Ti(HCl)CpN adsorbed on N/Ti-terminated TiN(100) was studied in rev-vdW-DF2 (remark: some starts fell apart, so it may be short-lived), where its longest Ti-C bond length within the adsorbate equals 2.54 Å, its longest C-C bond length within the adsorbate equals 1.43 Å, its Ti-Cl bond length within the adsorbate equals 2.51 Å, its Cl-H bond length within the adsorbate equals 1.31 Å and its Ti-N bond length within the adsorbate equals 1.62 Å. Ti(cyclo[CCHCHCHCH])(N(CH3)2)3 adsorbed on Si-terminated C49-TiSi2(021) (axes a < c < b) was studied in rev-vdW-DF2, where its longest Ti-C bond length within the adsorbate equals 2.60 Å and its longest C-C bond length within the adsorbate equals 1.44 Å. Within rev-vdW-DF2, Ti(C6H6)2 on Al-terminated Al3Ti(110) is found to have a longest Ti-C bond length within the adsorbate of 2.31 Å and a longest C-C bond length within the adsorbate of 1.43 Å.